DFT results

transition-state theory on r2SCAN+rVV10 predicts that HfCl4 adsorbed on a full inhibitor layer of butanethiol (bound by BuSH + OH* → C4H9S* + H2O; 5.2 per nm²), less one molecule per cell, on a-InGaZnO4 with an OH site density of 6.9 sites/nm² (in-plane cell area 1.16 nm²) (remark: not checked against measurements; one patch of a glass that a learned potential made; the slab has a lower form; with estimated vibrations) has an Arrhenius E_a for molecular desorption at 250 °C of 0.98 eV, a log10 of the pre-exponential for desorption of the adsorbed molecule without reaction, in s⁻¹, at 250 °C of 19.0, a decadic logarithm of the molecular desorption rate constant in s⁻¹ at 150 °C of 7.4, a decadic logarithm of the molecular desorption rate constant in s⁻¹ at 250 °C of 9.6 and a decadic logarithm of the molecular desorption rate constant in s⁻¹ at 350 °C of 11.1.
PBEsol at r2SCAN's lattice predicts that a pair made of a H interstitial defect and a F interstitial defect in alpha-quartz silica (No. 154) (C1 geometry, q = 0) has a length of the H–O bond at the defect center in a supercell of 72 lattice sites with single-k-point sampling of 0.991 angstrom, a H···O separation between the defect's hydrogen atom and the nearest acceptor it points towards in the 72-site cell with a single k-point of 1.96 angstrom and a length of the F–Si bond at the defect center in a supercell of 72 lattice sites with single-k-point sampling of 1.638 angstrom.
r2SCAN gives the In–vacancy pair in hexagonal close-packed ruthenium (minimum-energy geometry along the jump path) (remark: a rival form or path lies close; the same calculation in PBEsol missed its lab check) a lowest principal elastic dipole moment (positive sign: defect expands the lattice) of 1.7 eV, an intermediate principal elastic dipole component (sign convention: positive = expansive) of 1.9 eV and a maximum eigenvalue of the elastic dipole tensor P_ij (positive = expansive) of 7.3 eV.
r2SCAN+rVV10 predicts that a free-standing (210) film of 8 cation layers cut from antipolar orthorhombic (Pbca) HfO2 (indexed on a 10.0 × 5.2 × 5.0 Å cell, bare) (remark: not checked against measurements; the k-mesh can miss a band edge) has a bulk-referenced electron affinity (average of the two surfaces) of 1.47 eV.
HSE06-D3//r2SCAN+rVV10 predicts that B2H6 on Si(110) terminated by one H atom per surface Si atom (molecularly adsorbed at 0.80 per nm²) (remark: not checked against measurements) has an E_ads (negative for stable adsorption) of -0.23 eV.